First-principles data

Task: estimate the HSE03 result for substitutional Ba on the Sr site (BaSr) in Al3GaPt4Sr2 [No. 21] (1 in every 6 substituted).
Answer: density of states N(E) averaged over approximately E_F ± 0.4 eV 0.417 states/eV per atom

Task: estimate the DFT-r2SCAN result for IrRu3 [No. 59].
Answer: E_form -0.06 eV per atom

Task: estimate the DFT-r2SCAN result for Rb2KAt3 [P-3m1].
Answer: hole effective mass (harmonic mean over directions) 0.983 m0

Q: What does SCAN+rVV10 give for a neutral Mg vacancy (11-fold site) in BaMg6Ga4 [P-6m2] (33-atom cell)?
A: The density of states N(E) averaged over approximately E_F ± 0.4 eV is 0.338 states/eV per atom.